Calculated properties

HgMg₂S₃ [Fdd2] by r2SCAN, averaged at 300 K, over all directions -> avg. m_h* 1.55 m_e
orthorhombic BeSiN2 [Pna21] by DFT (r2SCAN) -> ρ 3.24 g/cm³, formation energy with respect to competing phases -145 meV per atom, atomisation energy per atom 5.90 eV per atom; vs lab value: density 3.24 g/cm³ (298 K, X-ray)
AlHg₂CuS₄ [I4̄2m] by r2SCAN+rVV10 -> magnetic moment per atom 0.00 μB per atom
ZrO₂ [Pca2₁], substitutional Au impurity at the Zr site (Au_Zr) by the study of a defect (r2SCAN, against HSE06's band edges) -> formation energy of the defect with the Fermi level at mid-gap, under growth conditions that favour it 2.49 eV
hexagonal FeGe [P6/mmm], elements: metals by DFT (r2SCAN) (remark: another defect is cheaper) -> minimum site-exchange energy of two unlike atoms 2.88 eV
Ga₂Ba₄NaB₈O₁₈Br₃ [P4₂nm] by r2SCAN+U ΔSCF, scaled to measurement -> predicted lowest Ce³⁺ 4f → 5d excitation energy 3.69 eV
CuLaBaS₃ [Pnma], (100) face by HSE06, as a correction to r2SCAN+rVV10 (remark: about 0.5 eV more on a face of like energy) -> ionization energy (HSE06) 4.85 eV, E_vac − E_CBM (HSE06, most stable face) 2.95 eV
TaZr₄N₄ [I4/m] by r2SCAN+rVV10 -> heat of formation -1.74 eV per atom
Bi₂Sr₅O₂ [P4/mmm] by hybrid DFT (HSE06) -> magnetic moment per atom 0.00 μB per atom
Si₂Se [Pmmn], (001) face by DFT (r2SCAN) -> surface energy per unit area 0.08 J/m2
SnSe [Pnma] by HSE06+D3 -> magnetic moment per atom 0.00 μB per atom
stannite ZnCu₂SiTe₄, neutral Cu vacancy defect (Vac_Cu) by DFT (r2SCAN) -> change in total supercell magnetisation on introducing a vacancy 0.00 μB
half-Heusler LaPtBi [F-43m] by DFT (r2SCAN) -> atomic volume 27.8 Å³/atom
Sn₂Sc₄N [I4/mmm], (001) face by DFT (r2SCAN) (remark: on (001), C next to Sc, H to Sn) -> DFT-r2SCAN energy of side-by-side CH₄ dissociation products 1.46 eV
Mg₂SrSb₂ [P3̄m1] by r2SCAN+rVV10 -> heat of formation -0.93 eV per atom
Ni₂Si [Pnma], (100) face by DFT (r2SCAN) (remark: on (100), C next to Ni, O to Ni and Si) -> dissociative adsorption barrier of gas-phase CO₂ (r2SCAN) 0.234 eV, energy barrier for CO₂ dissociation from the molecularly adsorbed state (r²SCAN) 0.68 eV, r2SCAN saddle-point energy for CO₂ dissociation 0.23 eV, DFT-r2SCAN energy of side-by-side CO₂ dissociation products -1.46 eV